{"formula": "IrCu (110) surface", "sg": "P4/mmm, #123", "case": "7.5-Å-thick slab", "xc": "GGA-PBEsol", "mean nearest-neighbour (NN) spacing [Å]": 2.584, "extent of the slab's atomic coordinates along the surface normal [Å]": 5.586, "shortest nearest-neighbor distance [Å]": 2.577}
{"formula": "rock salt ZnO (001) surface", "sg": "Fm-3m, #225", "case": "8.5-Å-thick slab", "xc": "GGA-PBEsol", "mean nearest-neighbour (NN) spacing [Å]": 2.123, "extent of the slab's atomic coordinates along the surface normal [Å]": 6.443, "shortest nearest-neighbor distance [Å]": 2.108}
{"formula": "SrIn2As2", "sg": "P63/mmc", "case": "(11-20) surface, 8.6 Å film", "xc": "GGA-PBE", "mean nearest-neighbour (NN) spacing [Å]": 2.727, "extent of the slab's atomic coordinates along the surface normal [Å]": 6.671, "shortest nearest-neighbor distance [Å]": 2.584}
{"formula": "MgZn2S2Se (100) surface", "sg": "I-4m2, #119", "case": "4.0-Å-thick slab", "xc": "GGA-PBE", "mean nearest-neighbour (NN) spacing [Å]": 2.315, "extent of the slab's atomic coordinates along the surface normal [Å]": 3.665, "shortest nearest-neighbor distance [Å]": 2.256}
{"formula": "Al2O3", "case": "film with its surfaces parallel to the (0001) planes, approximately 11 Å thick, with Y on the outermost Al sites", "xc": "GGA-PBEsol", "mean nearest-neighbour (NN) spacing [Å]": 1.858, "vertical distance between the top and bottom atoms [Å]": 10.40, "distance from a substituted site to the nearest host atom in the film [Å]": 2.013}
{"formula": "RuIrSi2 (110) surface", "sg": "P4/mmm, #123", "case": "10.5-Å-thick slab", "xc": "r²SCAN", "mean nearest-neighbour (NN) spacing [Å]": 2.457, "extent of the slab's atomic coordinates along the surface normal [Å]": 8.572, "shortest nearest-neighbor distance [Å]": 2.368}
{"formula": "BeOs2Si (110) surface", "sg": "Fm-3m, #225", "case": "4.1-Å-thick slab", "xc": "GGA-PBEsol", "mean nearest-neighbour (NN) spacing [Å]": 2.443, "extent of the slab's atomic coordinates along the surface normal [Å]": 2.245, "shortest nearest-neighbor distance [Å]": 2.436}
{"formula": "ScTaB2", "sg": "Pmn21", "case": "(100) surface, 4.7 Å film", "xc": "GGA-PBEsol", "mean nearest-neighbour (NN) spacing [Å]": 2.051, "extent of the slab's atomic coordinates along the surface normal [Å]": 3.507, "shortest nearest-neighbor distance [Å]": 1.739}
{"formula": "YTaC2 (11-20) surface", "sg": "R-3m, #166", "case": "9.7-Å-thick slab", "xc": "LDA", "mean nearest-neighbour (NN) spacing [Å]": 2.158, "extent of the slab's atomic coordinates along the surface normal [Å]": 8.366, "shortest nearest-neighbor distance [Å]": 2.028}
{"formula": "Ti2CoCuSb2 (11-20) surface", "sg": "R3m, #160", "case": "4.2-Å-thick slab", "xc": "GGA-PBEsol", "mean nearest-neighbour (NN) spacing [Å]": 2.404, "extent of the slab's atomic coordinates along the surface normal [Å]": 2.710, "shortest nearest-neighbor distance [Å]": 2.176}
{"formula": "Lu2Al2GeSi (100) surface", "sg": "Imm2, #44", "case": "7.9-Å-thick slab", "xc": "GGA-PBEsol", "mean nearest-neighbour (NN) spacing [Å]": 2.590, "extent of the slab's atomic coordinates along the surface normal [Å]": 6.891, "shortest nearest-neighbor distance [Å]": 2.423}
{"formula": "CdZn3O4", "sg": "Cm", "case": "(010) surface, 6.6 Å film", "xc": "GGA-PBEsol", "mean nearest-neighbour (NN) spacing [Å]": 1.934, "extent of the slab's atomic coordinates along the surface normal [Å]": 5.338, "shortest nearest-neighbor distance [Å]": 1.861}
{"formula": "TiAu2 (001) surface", "sg": "I4/mmm, #139", "case": "12.7-Å-thick slab", "xc": "GGA-PBEsol", "mean nearest-neighbour (NN) spacing [Å]": 2.776, "extent of the slab's atomic coordinates along the surface normal [Å]": 11.24, "shortest nearest-neighbor distance [Å]": 2.762}
{"formula": "NiTe", "sg": "R-3m", "case": "sheet, 2 layers", "xc": "PBE+D3(BJ)", "mean nearest-neighbour (NN) spacing [Å]": 2.482, "vertical distance between the top and bottom atoms [Å]": 10.20, "mean spacing of neighbouring layers [Å]": 6.489}
{"formula": "Nb2CN (11-20) surface", "sg": "R-3m, #166", "case": "9.5-Å-thick slab", "xc": "GGA-PBE", "mean nearest-neighbour (NN) spacing [Å]": 2.109, "extent of the slab's atomic coordinates along the surface normal [Å]": 7.880, "shortest nearest-neighbor distance [Å]": 2.054}
{"formula": "AgCuIn4", "sg": "I422", "case": "(100) surface, 13.5 Å film", "xc": "GGA-PBEsol", "mean nearest-neighbour (NN) spacing [Å]": 2.732, "extent of the slab's atomic coordinates along the surface normal [Å]": 12.15, "shortest nearest-neighbor distance [Å]": 2.667}
{"formula": "TlSe-type InTe (100) surface", "case": "8.6-Å-thick slab", "xc": "GGA-PBE", "mean nearest-neighbour (NN) spacing [Å]": 2.994, "extent of the slab's atomic coordinates along the surface normal [Å]": 7.451, "shortest nearest-neighbor distance [Å]": 2.819}
{"formula": "Sn4Te5SSe2", "case": "2D slab", "xc": "GGA-PBEsol", "mean nearest-neighbour (NN) spacing [Å]": 2.776, "vertical distance between the top and bottom atoms [Å]": 3.727, "lattice constant a [Å]": 3.861, "b-axis length [Å]": 13.78, "average distance d_avg from S to the 3 nearest atoms [Å]": 2.623, "average distance d_avg from Te to the 3 nearest atoms [Å]": 2.914}
{"formula": "Ba3In2O6 (101) surface", "sg": "I4/mmm, #139", "case": "12.3-Å-thick slab", "xc": "GGA-PBEsol", "mean nearest-neighbour (NN) spacing [Å]": 2.236, "extent of the slab's atomic coordinates along the surface normal [Å]": 11.72, "shortest nearest-neighbor distance [Å]": 2.042}
{"formula": "RuNiSi4 (101) surface", "sg": "P4/mmm, #123", "case": "6.4-Å-thick slab", "xc": "GGA-PBEsol", "mean nearest-neighbour (NN) spacing [Å]": 2.312, "extent of the slab's atomic coordinates along the surface normal [Å]": 4.488, "shortest nearest-neighbor distance [Å]": 2.256}
{"formula": "Sc2Pt3Si2", "sg": "Pbam", "case": "(010) surface, 8.7 Å film", "xc": "r²SCAN", "mean nearest-neighbour (NN) spacing [Å]": 2.537, "extent of the slab's atomic coordinates along the surface normal [Å]": 7.116, "shortest nearest-neighbor distance [Å]": 2.386}
{"formula": "cubic TaC (001) surface", "case": "8.9-Å-thick slab", "xc": "GGA-PBEsol", "mean nearest-neighbour (NN) spacing [Å]": 2.126, "extent of the slab's atomic coordinates along the surface normal [Å]": 6.772, "shortest nearest-neighbor distance [Å]": 2.041}
{"formula": "Ta2O5 (010) surface", "sg": "Cmmm, #65", "case": "13.0-Å-thick slab", "xc": "GGA-PBEsol", "mean nearest-neighbour (NN) spacing [Å]": 1.930, "extent of the slab's atomic coordinates along the surface normal [Å]": 11.01, "shortest nearest-neighbor distance [Å]": 1.880}
{"formula": "HfSeTe", "sg": "P3m1, #156", "case": "2D slab, 2 ML", "xc": "PBE+D3(BJ)", "mean nearest-neighbour (NN) spacing [Å]": 2.737, "vertical distance between the top and bottom atoms [Å]": 9.774, "mean spacing of neighbouring layers [Å]": 6.396}